DFT results

At the r²SCAN level, B on Si's site next to Ga on Si's site in α-quartz SiO2 (space group P3221) (charge -1, C1 symmetry, local vibrational mode: the only one, in a phonon gap) (remark: may lie within the host's longitudinal optical band) shows a fractional contribution of the defect's boron atom to the kinetic energy of the mode of 0.46, a fraction of the mode's kinetic energy on a nearby Si atom of 0.21, a fractional contribution to the kinetic energy of the mode from one oxygen atom located 1.44 Å from the defect boron of 0.08, a fractional contribution to the kinetic energy of the mode from one oxygen atom located 1.45 Å from the defect boron of 0.03 and a vibration angle of the defect's B atom with respect to the c-axis of 71 degrees. According to r2SCAN+rVV10, the reaction Mo(CO)6 → Mo(CO)5* + CO* at a full inhibitor layer of benzotriazole (bound by benzotriazole → C6H5N3*; 2.0 per nm²) on bare W(110) slab (1.48 nm² periodic slab model) (remark: not checked against measurements) has a reaction energy from the separated reactants to the adsorbed products of -1.92 eV. At the rev-vdW-DF2 level, the reaction Ru(cymene)(tmm)* + O* → Ru(cyclo[C(CH(CH3)2)CHCHC(CH2)CHCH])(tmm)* + OH* on Ru(0001) (cymene: p-cymene, tmm: trimethylenemethane) (remark: this method puts whole depositions too far uphill) shows a reaction energy E_rxn, non-interacting separate adsorbates of -2.53 eV. At the HSE06 level, oxygen vacancy near the a-Al2O3/a-InGaZnO4 interface (6.6 Å from interface 2 in a-InGaZnO4, coordinated by 2 Ga, 1 In and 1 Zn) (remark: one site in one model; a metastable level; the glass itself may hold the carrier; includes a wider rearrangement of the stack; not converged with the cell's size; this method missed its lab check) shows a trap energy E_T − E_V for the +1/0 transition, with respect to the a-InGaZnO4 valence band of 2.25 eV, an E_CBM(a-InGaZnO4) − ε(+1/0) of 0.37 eV, a trap energy E_T − E_V for the +1/0 transition, with respect to the a-Al2O3 valence band of 2.19 eV and an E_CBM(a-Al2O3) − ε(+1/0) of 3.25 eV. At the r²SCAN level, a Ga atom (bonded to 4 O; to 5 O without the defect; 3.24 Å from the defect) at an O vacancy (charge 0; the missing O was bonded to 1 In, 1 Ga and 1 Zn; nearest metals Zn at 1.3 Å, Ga at 2.0 Å, In at 2.4 Å, Ga at 3.2 Å and Ga at 3.5 Å) in melt-quenched amorphous InGaZnO4 (quench rate 270 K/ps) (remark: not checked against measurements; a learned potential made the glass; with the core hole its sign may differ) shows an initial-state Ga 1s core-level binding energy shift relative to the Ga average in the defect-free film of -0.04 eV and a ΔE_B(Ga 1s, initial state) with respect to the same site in the defect-free cell of 0.54 eV. According to ωB97M-V/SMD//B3LYP-D4, the second intermediate in the aqueous cleavage of the Si-O bond of Si(OH)3-OB(OH)2 (a cluster model of borosilicate glass) by HF (3 further explicit waters, etchant at 1 mol/L, associative path; at this point: adduct) has a Si-O Wiberg bond order (bond to the leaving group) of 0.35, an IAO charge on the central Si atom of 1.94 e, an IAO charge on the leaving O of -0.71 e and a Wiberg bond index of the newly formed Si–F bond of 0.53. At the r2SCAN+rVV10//rev-vdW-DF2 level, SiI3CH3 adsorbed at the (011) face of PtSi with Si termination (axis convention b < a < c) (remark: the same calculation in rev-vdW-DF2 missed its lab check) shows an adsorption energy, with more negative values meaning stronger binding of -0.76 eV and a formation energy with CH4(g), SiH4(g), HI(g) and H2(g) as reference species of -2.79 eV. According to BEEF-vdW on rescaled rev-vdW-DF2 geometries, S in place of one Mo atom 2.1 Å below the Mo(110) surface (remark: the same calculation in rev-vdW-DF2 missed its lab check on pure metals) has a reaction energy for substituting S for Mo, consuming H2S(g) and releasing H2(g) and Mo(s) of 1.46 eV and an E_seg (vs. equivalent site 4.4 Å deep, negative when this site is preferred) of 0.15 eV. According to binary-encounter-Bethe (BEB) theory on Hartree-Fock orbitals with an ωB97M-V threshold, gaseous GaF3(py) (name: trifluoro(pyridine)gallium) (remark: not checked against measurements) has a total electron ionization (EI) cross-section maximum of 15.4 Å² and an electron energy at the peak of the ionisation cross section of 98 eV. According to B3LYP-D4/C-PCM, the GaF2(H2O)–OGa(OH)2(H2O) molecule in water (before any attack on the bond shown by the dash, its lowest tautomer has a proton moved) has a d(Ga–O) for the bond to the leaving group of 1.897 angstrom. At the harmonic transition-state theory on r2SCAN+rVV10//rev-vdW-DF2 level, Ta(NH2)Br2* dissociation into TaBr2* + NH2* on the nitrogen-terminated (10-11) surface of ε-TaN (remark: the same calculation in rev-vdW-DF2 missed its lab check on barriers) shows a log10 of the rate constant of the forward reaction in s⁻¹ at 200 °C of 4.2, a log10 of the rate constant of the forward reaction in s⁻¹ at 300 °C of 5.7, a log10 of the rate constant of the forward reaction in s⁻¹ at 400 °C of 6.7 and a log₁₀(k_−1/s⁻¹), reverse step, per site with θ = 1 for each reacting adsorbate, T = 300 °C of 3.6. According to ωB97M-V/SMD//B3LYP-D4, the cleavage of the Si–N bond of the silicon nitride cluster model Si(OH)3-NHSi(OH)3 by H3PO4 in aqueous solution (3 additional explicit water molecules, 1 M etchant, associative mechanism) (remark: this method missed its lab check; ωB97M-V's Si-N barriers are far below those from measured etch rates) has an activation free energy at 25 °C (largest rise from the reactants or any earlier minimum) of 34.2 kJ mol⁻¹, a log₁₀(k_TST/s⁻¹) per bond (25 °C, [etchant] = 1 M) of 6.8 and a log_10 of the per-bond second-order Eyring rate constant (M⁻¹ s⁻¹) at 25 °C in the dilute limit of 6.8.